{"formula": "Cu(100) with Mo in a quarter of its top layer", "xc": "r2SCAN+rVV10", "remark": "the added element's arrangement is assumed", "work function Φ [eV]": 4.48}
{"formula": "InGaZnO₄ (amorphous, low density, 4.75 g/cm³)", "case": "Ga atom (bonded to 4 O; 3.39 Å from the defect) at interstitial H (charge -1; as a hydroxyl; nearest metals Ga at 2.4 Å, Zn at 2.6 Å, In at 2.8 Å, Zn at 3.3 Å and Zn at 3.4 Å)", "xc": "r2SCAN meta-GGA", "remark": "not checked against measurements; a learned potential made the glass; metals trap two of the electrons, and in HSE06 such forms are almost never as stable as charge +1; includes a lasting rearrangement of the glass; without the cell's charged background, about 0.2 eV higher per unit of positive charge; with the core hole its sign may differ", "Ga 1s binding energy shift in the initial-state approximation, relative to the Ga mean in the pristine film [eV]": -0.33, "initial-state ΔBE(Ga 1s) vs. the same atom without the defect [eV]": 0.03}
{"formula": "Al at Hf's lattice site in an m-HfO₂(010) stack between TiN(001) electrodes, excess O 3.7 nm⁻²", "case": "site in the monoclinic-phase HfO₂ film with 7 O bonds, 5.9 Å from the electrode's outermost plane at interface 1, 9.4×10¹³ cm⁻²", "xc": "HSE06 hybrid DFT", "remark": "one site in one model; a hybrid's energy for a metal is a doubtful reference; not checked against measurements", "ΔE_f at the electrode E_F, fcc Al and hcp Hf as chemical-potential references [eV]": 2.03}
{"formula": "otherwise H-terminated 4H-SiC(0001) with bilayer steps", "case": "reaction C2H2(g) → C2H2* (addition to dangling bonds; one C atom bonds to the bare site) at a bare C atom at a step's edge, H adsorbed on a neighbouring C atom, 2.62 nm² slab cell", "xc": "ωB97M-V//r2SCAN+rVV10 with a CCSD(T) cluster correction", "remark": "r2SCAN+rVV10 missed its lab check on barriers", "E_a (relative to the adsorbed state) [eV]": 0.42, "saddle-point energy relative to the separated reactants [eV]": 0.19, "reverse barrier [eV]": 1.04, "E_a,overall (largest energy increase from any state to a later one) [eV]": 0.42}
{"formula": "thermal ALD of Ru on Ru(0001) from Ru(dmpd)2, then O3, then H2", "case": "doses: 10 Pa for 2 s then 100 Pa for 10 s then 100 Pa for 10 s, with 5 s purges, dmpd: 2,4-dimethylpentadienyl", "xc": "a mean-field microkinetic model on rev-vdW-DF2 (worse than guessing on published processes)", "remark": "this model missed its lab check; the model has no sink for the precursor's carbon, so any that stays limits growth; self-limited growth", "net growth per cycle (GPC) of Ru at 300 °C [atoms/nm²]": 1.3, "net growth per cycle (GPC) of Ru at 400 °C [atoms/nm²]": 1.2}
{"formula": "the reactant complex of the gas-phase addition WOCl4 + H2O → W(OH)2Cl4", "case": "singlet", "xc": "ωB97X-D3(BJ)", "distance between the H and O atoms whose bond is broken in the reaction [Å]": 0.97, "Mayer bond order of the H–O bond broken in the reaction": 0.95, "d(W–O) for the bond formed by the reaction [Å]": 2.41, "tungsten-oxygen bond order from Mayer analysis for the bond that the reaction forms": 0.28, "d(H–O) for the bond formed by the reaction [Å]": 4.51, "hydrogen-oxygen bond order from Mayer analysis for the bond that the reaction forms": 0.00}
{"formula": "K at the Σ7 (321)[-111] symmetric tilt grain boundary in fcc Au", "case": "substituting for Au 1.4 Å from the boundary plane, one solute atom per 0.95 nm²", "xc": "r2SCAN meta-GGA", "remark": "this method missed its lab check", "segregation energy from substitutional solution in bulk gold (negative when the solute is bound) [eV]": -0.93}
{"formula": "wurtzite AlN with Zn on 8.33% of the cation sites and Hf on 8.33% of the cation sites", "case": "(0001) film at 0% biaxial strain, one quasi-random Al40Zn4Hf4N48 cell", "xc": "DFT-LDA", "remark": "the same calculation in r2SCAN+rVV10 missed its lab check", "thickness-mode electromechanical coupling coefficient kt² [%]": 10.3}
{"formula": "cleavage of iodine from surface-bound WOI₂, with WOI and I both staying adsorbed, on tetragonal WSi₂(112) terminated by silicon", "xc": "optB88-vdW//rev-vdW-DF2", "remark": "this method puts whole depositions too far uphill; the surface itself rearranges", "reaction energy for separately adsorbed reactants and products [eV]": -0.58}
{"formula": "ZnMe2 adsorbed on amorphous Al2O3 with 7.2 OH per nm²", "case": "coverage 0.90 per nm², intact", "xc": "RPBE-D3//r2SCAN+rVV10", "remark": "not checked against measurements; one small patch, and a learned potential made the glass; the surface is metastable, as it has a lower form", "adsorption energy (negative if bound) [eV]": -0.78}
{"formula": "gas-phase reaction Fe(C4H6)(CO)3 → Fe(C4H6)(CO)2 + CO", "case": "C4H6: butadiene", "xc": "a collision-limit estimate on PBE0-D3(BJ)", "remark": "not checked against measurements; a ground state's spin is unsure", "log10 of an upper bound on the high-pressure rate constant in s⁻¹ at 200 °C": 0.4, "log10 of an upper bound on the high-pressure rate constant in s⁻¹ at 300 °C": 3.7, "log10 of an upper bound on the high-pressure rate constant in s⁻¹ at 400 °C": 6.1}
{"formula": "Si(100)-(2×1), with one Cl on each dimer atom", "case": "etch step (*Si)SiCl3 → *SiCl + SiCl2(g) (SiCl2 leaving; once the site has reacted with 2 HCl), 1.18 nm² cell", "xc": "transition-state theory on ωB97M-V//r2SCAN+rVV10", "remark": "r2SCAN+rVV10 missed its lab check on barriers; includes the strain of a crowded layer", "log10(k/s⁻¹) for barrier crossing at 25 °C": -16.9, "log10(k/s⁻¹) for barrier crossing at 250 °C": -4.0, "log10(k/s⁻¹) for barrier crossing at 600 °C": 2.8}
{"formula": "gas-phase ion-pair formation e⁻ + BCl3(NHMe2) → BCl2(NHMe2)⁺ + Cl⁻ + e⁻", "xc": "CCSD(T)//ωB97X-D3(BJ)", "remark": "not checked against measurements", "thermochemical threshold at 0 K [eV]": 6.68}
{"formula": "Co", "sg": "P6₃/mmc", "case": "brittle cleavage on a (0001) plane containing an interstitial carbon layer, 1 C per 4 primitive in-plane unit cells (planar density 4.78 × 10¹⁴ cm⁻²), electrically neutral cell, fracture plane between layers initially 1.98 Å apart", "xc": "DFT (PBEsol)", "cohesive stress at a rigid separation of 2.2 Å [GPa]": 4.74}
{"formula": "the reaction Ru(Me-amd)2(CO)2* → Ru(Me-amd)2(CO)* + CO* on Ru/Si-terminated CsCl-type RuSi(110)", "case": "Me-amd: N,N'-dimethylacetamidinate", "xc": "RPBE//rev-vdW-DF2", "remark": "no saddle, as the path falls straight to the products", "highest energy on the proposed pathway, relative to the vapor-phase reactant [eV]": 1.62}
{"formula": "reaction H2* → 2 H* on Al-terminated θ-CuAl2(001)", "xc": "RPBE//rev-vdW-DF2", "E_a from the adsorbed reactant [eV]": 0.73, "E_a,app (from the gas-phase reactant) [eV]": 0.74}
{"formula": "amorphous Ga2O3", "case": "Ga atom (bonded to 5 O; 2.76 Å from the defect) at interstitial H (charge -1; as a hydroxyl; nearest metals Ga at 2.4 Å, Ga at 2.7 Å, Ga at 2.8 Å, Ga at 2.9 Å and Ga at 3.1 Å)", "xc": "r2SCAN meta-GGA", "remark": "not checked against measurements; a learned potential made the glass; metals trap two of the electrons, and in HSE06 such forms are almost never as stable as charge +1; without the cell's charged background, about 0.2 eV higher per unit of positive charge; with the core hole its sign may differ", "Ga 1s binding energy shift in the initial-state approximation, relative to the Ga mean in the pristine film [eV]": -0.12, "initial-state ΔBE(Ga 1s) vs. the same atom without the defect [eV]": 0.12}
{"formula": "P + Tc system (two neutral atoms in free space)", "case": "sign convention: + for a positive Tc end, state: lowest found", "xc": "scalar-relativistic r2SCAN", "electric dipole moment μ(r = 0.5 Å) [D]": -2.26, "electric dipole moment μ(r = 0.6 Å) [D]": 2.72, "electric dipole moment μ(r = 0.7 Å) [D]": 2.95, "electric dipole moment μ(r = 0.8 Å) [D]": 3.03, "electric dipole moment μ(r = 0.9 Å) [D]": 1.68, "electric dipole moment μ(r = 1 Å) [D]": 1.72}
{"formula": "non-crystalline TiO₂ with 4.1 surface OH groups per square nanometer", "case": "HfCl4 adsorbed on a full inhibitor layer of butylphosphonic acid (bound by BuPO3H2 + OH* → PC4H10O3* + H2O; 3.4 per nm²), slab cell with a surface area of 1.46 nm²", "xc": "transition-state theory on optB88-vdW//r2SCAN+rVV10", "remark": "not checked against measurements; one patch of a glass that a learned potential made; with estimated vibrations", "activation energy of non-dissociative desorption at 250 °C (Arrhenius) [eV]": 1.64, "log10 of the molecular desorption rate constant in s⁻¹ at 150 °C": -2.1, "log10 of the molecular desorption rate constant in s⁻¹ at 250 °C": 1.6, "log10 of the molecular desorption rate constant in s⁻¹ at 350 °C": 4.2}
{"formula": "gaseous NbCl3", "xc": "ωB97M-V//PBE0-D3(BJ)", "E_BS(M_S = 0) − E(S = 1) [kJ mol⁻¹]": 16.1}
{"formula": "gaseous WFCl5⁺", "case": "doublet, cation of: pentachlorofluorotungsten", "xc": "ωB97X-D3(BJ)", "energy of zero-point vibrations [eV]": 0.261, "minimum harmonic frequency ω_min [1/cm]": 62, "highest ν_harm [1/cm]": 711}
{"formula": "zinc-blende AsGa", "case": "O_As–Si_Ga complex, charge state +2", "xc": "r2SCAN meta-GGA", "remark": "such values missed their lab check; one k-point can split like atoms by about 0.3 eV", "mean initial-state As 3d binding energy shift of 2 atoms at 2.8 Å from the defect centre, relative to the pristine crystal [eV]": 0.60, "As 3d initial-state CLS (binding-energy scale, perfect-crystal reference) of one atom at a distance of 3.0 Å from the defect centre [eV]": 0.72, "mean initial-state As 3d binding energy shift of 2 atoms at 3.9 Å from the defect centre, relative to the pristine crystal [eV]": 0.38, "As 3d initial-state CLS (binding-energy scale, perfect-crystal reference) of one atom at a distance of 4.3 Å from the defect centre [eV]": 0.56, "mean initial-state As 3d binding energy shift of 2 atoms at 4.6 Å from the defect centre, relative to the pristine crystal [eV]": 0.57, "As 3d initial-state CLS (binding-energy scale, perfect-crystal reference) of one atom at a distance of 4.9 Å from the defect centre [eV]": 0.44}
{"formula": "monoclinic HfO2", "sg": "P21/c", "case": "In on Hf's site, charge 0, spin 1/2, about C1 symmetry, nucleus: O with 3 Hf at 2.16 to 2.25 Å and 1 In at 2.22 Å, 2.62 Å from the atom with the most spin", "xc": "HSE06 hybrid DFT", "remark": "a lower, rearranged state exists", "isotropic ¹⁷O hyperfine constant A_iso [MHz]": -1.25, "A_dip(¹⁷O) (A∥ = A_iso + 2A_dip) [MHz]": -3.86, "¹⁷O quadrupolar coupling constant C_Q [MHz]": -1.22, "nuclear quadrupole coupling asymmetry η": 0.04, "spin density integrated over the atom's Voronoi cell [electrons]": 0.020, "p-orbital spin population in the atom's PAW sphere [electrons]": 0.019}
{"formula": "beta-Si3N4", "sg": "P63/m", "case": "vacancy of N, on the N site with 3 Si neighbours at a mean 1.73 Å, net spin 0 μB at charge +1 and 1 μB at charge 0", "xc": "HSE06 hybrid DFT", "generalised configuration coordinate offset ΔQ between the +1 and 0 charge states [amu^½ Å]": 2.36, "max. atomic displacement, +1/0 [Å]": 0.23}